Simulation summary

cadmium(II) telluride by PBE+D3(BJ) => hole eff. mass (directional harmonic avg.) 0.147 m0; vs measured: hole mass 0.63 m_e (zincblende, 300 K)
jadeite (NaAlSi2O6) (space group C2/c), +1.5% biaxial strain in the (001) plane by PBE+D3(BJ) => hole eff. mass (directional harmonic avg.) 2.567 m0
ZnMnS2 (space group R3m) by DFT (PBEsol) (remark: not the ground state; doubtful: the gap is so narrow that the bands may be inverted) => hole eff. mass (directional harmonic avg.) 0.385 m0
KScTi2O6 (space group Amm2), on the lattice of KScZr2O6 by DFT (PBE) => hole eff. mass (directional harmonic avg.) 1.857 m0
rhombohedral SnSi6C7 (space group R3m, #160), under uniaxial strain of -1.5% in the [11-20] direction by DFT (PBE) => hole eff. mass (directional harmonic avg.) 0.609 m0, E(ε) − E(0) 3.311 meV atom⁻¹, stress along the uniaxial loading direction (positive for tension) -6.253 GPa
Al7P2As5 (space group R3m), -1% biaxial strain in the (0001) plane by DFT (LDA) => hole eff. mass (directional harmonic avg.) 0.267 m0
RbYHf2O6 (space group P4/mmm) by DFT (PBE) (remark: doubtful) => hole eff. mass (directional harmonic avg.) 1.281 m0
anti-Ruddlesden-Popper Sr4P2O (space group I4/mmm), +1.5% biaxial strain in the (001) plane by revPBE+D3(BJ) => hole eff. mass (directional harmonic avg.) 0.600 m0
hexagonal WSeTe (space group P-6m2, #187), (0001) plane strained biaxially by +3%, remaining dimensions unchanged by vdW-DF-cx (remark: doubtful: the gap is so narrow that the bands may be inverted) => hole eff. mass (directional harmonic avg.) 0.773 m0
CaAl2HfO6 (space group P4/mmm), on the lattice of SrAl2HfO6 by DFT (PBE) (remark: doubtful) => hole eff. mass (directional harmonic avg.) 0.837 m0
Mo4S7Se (space group P3m1), at 4 GPa by optB88-vdW => hole eff. mass (directional harmonic avg.) 0.754 m0
orthorhombic CdZnGeO4 (space group Imma, #74) by DFT (PBE) (remark: doubtful) => hole eff. mass (directional harmonic avg.) 2.801 m0
BN (space group P63/mmc), +2.4% biaxial strain in the (0001) plane by non-SCC DFTB+LJ (tight binding) (remark: doubtful) => hole eff. mass (directional harmonic avg.) 1.069 m0
trigonal PbSiC2 (space group P3m1, #156) by DFT (PBE) (remark: doubtful: the gap is so narrow that the bands may be inverted) => hole eff. mass (directional harmonic avg.) 0.173 m0
orthorhombic AgCu3O2 (space group Cmce, #64), under biaxial strain of -2% in the (001) plane by DFT (LDA) => hole eff. mass (directional harmonic avg.) 0.319 m0, E(ε) − E(0) 1.758 meV atom⁻¹
CuAu-ordered Ga2AsP (space group P-4m2), -4.5% biaxial strain in the (001) plane, other dimensions held by PW91 => hole eff. mass (directional harmonic avg.) 0.167 m0, E(ε) − E(0) 50.46 meV atom⁻¹, avg. in-plane stress (+ = tension) -8.937 GPa
GeBi3SbTe7 (space group P3m1) by DFT (LDA) (remark: doubtful: the gap is so narrow that the bands may be inverted) => hole eff. mass (directional harmonic avg.) 0.034 m0
orthorhombic H2Mg2SiO5 (space group Imm2, #44), (001) plane strained biaxially by +2%, remaining dimensions unchanged by DFT (PBEsol) (remark: doubtful) => hole eff. mass (directional harmonic avg.) 6.285 m0
tetragonal SnTi3O8 (space group P-4, #81) by DFT (PBEsol) (remark: doubtful) => hole eff. mass (directional harmonic avg.) 2.856 m0
tetragonal Ba3SnTi2O9 (space group P4/mmm, #123), 8 GPa by AM05 (remark: doubtful) => hole eff. mass (directional harmonic avg.) 1.121 m0
rhombohedral Li7TaO6 (space group R3, #146), under uniaxial strain of +4.5% in the [0001] direction by AM05 (remark: doubtful) => hole eff. mass (directional harmonic avg.) 1.354 m0
Ga2AlP3 (space group I-4m2) by DFT (PBE) => hole eff. mass (directional harmonic avg.) 0.249 m0, G_Hill 49.80 GPa, E_VRH 123.4 GPa, elastic stiffness coefficient c11 154.4 GPa, elastic stiffness coefficient c12 27.10 GPa
monoclinic Cu3In2ScO6 (space group C2/m, #12) by DFT (PBE) (remark: doubtful) => hole eff. mass (directional harmonic avg.) 3.640 m0
monoclinic In3AlN4 (space group Cm, #8) by DFT (r2SCAN) => hole eff. mass (directional harmonic avg.) 0.293 m0
monoclinic Pb2STe (space group Pm, #6) by DFT (PBE) => hole eff. mass (directional harmonic avg.) 0.174 m0
trigonal YLuO3 (space group P3m1, #156), under biaxial strain of -1% in the (0001) plane by DFT (r2SCAN) => hole eff. mass (directional harmonic avg.) 0.959 m0, E(ε) − E(0) 2.757 meV atom⁻¹, avg. in-plane stress (+ = tension) -3.218 GPa
tetragonal ScBa2NbO6 (space group P4/mmm, #123) by DFT (PBEsol) (remark: doubtful) => hole eff. mass (directional harmonic avg.) 1.545 m0
paraelectric LN, 8 GPa by DFT (PBEsol) (remark: doubtful) => hole eff. mass (directional harmonic avg.) 0.815 m0
rhombohedral gallium monosulfide (space group R-3m, #166), under biaxial strain of -1.2% in the (0001) plane by DFT (LDA) => hole eff. mass (directional harmonic avg.) 0.381 m0, E(ε) − E(0) 2.754 meV atom⁻¹, avg. in-plane stress (+ = tension) -1.822 GPa
rhombohedral InAlO3 (space group R3, #146), under biaxial strain of +2.25% in the (0001) plane by DFT (PBEsol) (remark: doubtful) => hole eff. mass (directional harmonic avg.) 2.886 m0
SbNbO4 (space group Cmmm) by DFT (PBE) (remark: doubtful: the gap is so narrow that the bands may be inverted) => hole eff. mass (directional harmonic avg.) 0.758 m0
tetragonal BaPbF4 (space group P4/nmm, #129) by rev-vdW-DF2 => hole eff. mass (directional harmonic avg.) 4.965 m0